Calculated properties

Q: What does PET-OMat-S (machine-learned potential) give for ordered In0.5Ga0.5P [P3m1] (sheared by +3.6% between the [1-100] and [11-20] axes)?
A: The wavenumber of the lowest-lying optical phonon at the Brillouin zone centre (negative if imaginary) is 61.09 cm⁻¹.

Task: estimate the PBEsol result for K3Ca2SbO6 [Fddd] (-3.6% uniaxial strain along [010]).
Answer: V/N 14.5 Å³/atom

Q: What does PBE give for Ag2CuAl [I-4m2]?
A: The E_form is -0.05 eV/atom.

Q: What does WC give for Mg3Zn5O8 [Pm] (+1% biaxial strain in the (001) plane)?
A: The elastic strain energy is 0.714 meV atom⁻¹ and the mean in-plane stress σ∥ (positive = tensile) is 0.918 GPa.

Q: What does PBEsol give for AlInO3 [R3c] (-0.8% biaxial strain in the (0001) plane)?
A: The lattice strain perpendicular to the (0001) planes is 0.598 %.

Q: What does PET-OMat-S (machine-learned potential) give for Ti2HfCN2 [P-3m1]?
A: The Voigt–Reuss–Hill shear modulus is 164.8 GPa, the Hill Young's modulus EH is 404.4 GPa, the C11 is 464.0 GPa, the C12 is 137.5 GPa, the C13 is 142.7 GPa and the C33 is 448.8 GPa.

Q: What does PET-OMat-S (machine-learned potential) give for NiFe3B4 [Pm] (remark: without LO-TO splitting)?
A: The highest Γ-point phonon frequency is 769 cm⁻¹.

Task: estimate the PBEsol result for a two-dimensional crystal of VHfSe2Te2.
Answer: mean nearest-neighbour distance 2.601 Å, height difference Δz between the highest and lowest atoms 3.414 Å, a 3.624 Å, cell length b 6.244 Å and mean distance d_avg of the 6 nearest atoms from the V site 2.627 Å